[r²SCAN+U] InFeBa2O6 in P4/mmm, no. 123: 450 nm reflectance = 24 %, 550 nm reflectance = 19 %, 633 nm reflectance = 19 %, 650 nm reflectance = 18 %